[PBEsol on r²SCAN+rVV10 geometries] Pt(111)/w-AlN(0001)/Pt(111) capacitor in short circuit, 8 cation planes thick, fcc Pt strained to fit the film, abrupt single-domain model, with 1 N added for each outermost cation at its top interface, polarized toward the top interface (remark: not checked against measurements; an electrode reconstructed; an electrode reconstructed in the reference capacitor; includes any change in the interface's reconstruction): energy change from the stoichiometric interface (relative to N2 at 0 K, uncorrected) = 0.97 eV per N added